DFT results

At the r2SCAN meta-GGA level, orthorhombic Sc₄S₃ in Cmmm shows a volume of 19.2 Å³/atom.
At the r2SCAN+rVV10 level, orthorhombic MgSiAsP in I2₁2₁2₁ shows a lowest optical vibration at Γ of 102 cm⁻¹ and a highest vibration at Γ, with the longitudinal shift of 497 cm⁻¹.
According to r2SCAN meta-GGA, Ti6O2N in P-31m has a net moment of 0.00 μB/atom.
At the HSE06 hybrid DFT level, monoclinic ScBiO₄ in P2/c shows a calculated least direct gap of 2.63 eV.
According to HSE06, of the electrons alone, at long wavelengths, tetragonal BeGeAs₂ in I4̄2d has a birefringence of 0.015 and a refractive index of 3.252.
At the r2SCAN meta-GGA level, Y4TeS5 in C2/m shows an energy of formation of -2.17 eV/atom.
At the Boltzmann equation in r2SCAN+U, with Rh's mass set to 69.7 level, delafossite CuRhO2 in R-3m (temperature: 300, mass of: Rh, mass: 69.7) shows a share of the lattice thermal conductivity that is tunnelling between modes at 300 K by the Boltzmann equation in r2SCAN+U, with one element's mass changed of 0.09 %, a share of the heat-carrying phonons' scattering that is by four-phonon collisions at 300 K by the Boltzmann equation in r2SCAN+U, with one element's mass changed of 19.5 %, a free path beyond which half of the heat is carried at 300 K by the Boltzmann equation in r2SCAN+U, with one element's mass changed of 75.4 nm, a lattice thermal conductivity along a at 300 K by the Boltzmann equation in r2SCAN+U, with one element's mass changed of 78.68 W/(m K), a lattice thermal conductivity along b at 300 K by the Boltzmann equation in r2SCAN+U, with one element's mass changed of 78.68 W/(m K) and a lattice thermal conductivity along c at 300 K by the Boltzmann equation in r2SCAN+U, with one element's mass changed of 68.32 W/(m K).
At the r2SCAN meta-GGA level, hexagonal BaAs in P6̄2m shows a bulk modulus of 36 GPa.